When the gas-phase dissociative ionization e⁻ + Si(NMe2)(OMe)2 → Si(OMe)2 + NMe2⁺ + 2 e⁻ is calculated with B2GP-PLYP-D3(BJ)//ωB97X-D3(BJ) (remark: not checked against measurements; a ground state's spin is unsure; the ion is taken intact, though it has a lower isomer), the reaction threshold energy from thermochemistry at 0 K is 10.77 eV.
We ran B2GP-PLYP-D3(BJ)//ωB97X-D3(BJ) on the gas-phase ion-pair formation e⁻ + SiMe2(SiH3) → SiMe(SiH3)⁺ + CH3⁻ + e⁻ (remark: not checked against measurements) and found that its reaction threshold energy from thermochemistry at 0 K is 10.45 eV.
We ran r²SCAN-D4//ωB97X-D3(BJ) on the gas-phase dissociative electron attachment e⁻ + SbPhCl2 → SbPhCl⁻ + Cl (remark: not checked against measurements) and found that its reaction threshold energy from thermochemistry at 0 K is 1.70 eV.
When the gas-phase dissociative electron attachment e⁻ + TaPhF4 → TaF4 + Ph⁻ is calculated with ωB97M-V//ωB97X-D3(BJ) (remark: not checked against measurements), the reaction threshold energy from thermochemistry at 0 K is 2.39 eV.
We ran PBE0-D3(BJ)//ωB97X-D3(BJ) on the gas-phase dissociative ionization e⁻ + Ru(CO)2(N2) → Ru(CO)2 + N2⁺ + 2 e⁻ (remark: not checked against measurements) and found that its reaction threshold energy from thermochemistry at 0 K is 16.64 eV.
When the appearance of H⁺ from gaseous MoH$_{4}$ under electron impact (co-products: MoH$_{3}$ + 2 e⁻) is calculated with PBE0-D3(BJ)//ωB97X-D3(BJ) (remark: not checked against measurements), the reaction threshold energy from thermochemistry at 0 K is 15.99 eV.
We ran r²SCAN-D4//ωB97X-D3(BJ) on the gas-phase dissociative electron attachment e⁻ + allyl → CH2CHCH⁻ + H (parent molecule: allyl radical) (remark: not checked against measurements) and found that its reaction threshold energy from thermochemistry at 0 K is 3.84 eV.
We ran PBE0-D3(BJ)//ωB97X-D3(BJ) on the gas-phase dissociative ionization e⁻ + InBr3(thf) → InBr2(thf)⁺ + Br + 2 e⁻ (thf: tetrahydrofuran) (remark: not checked against measurements) and found that its reaction threshold energy from thermochemistry at 0 K is 9.99 eV.